Calculated properties

W(NtBu)2(NMe2)2 adsorbed on bare GaN(10-10) (coverage 0.55 per nm², intact) was studied in ωB97M-V//r²SCAN+rVV10 (remark: not checked against measurements), where its adsorption energy (negative if bound) equals -4.51 eV.
The reaction Mg(PF3)* + 2 Cl* → Mg vacancy + MgCl2(PF3)(g) at a top Mg atom (originally bonded to 5 Cl) on MgCl2(10-14) (1.56 nm² cell) was studied in RPBE//r²SCAN+rVV10 (remark: not checked against measurements), where its desorption energy of the etch product equals 1.81 eV.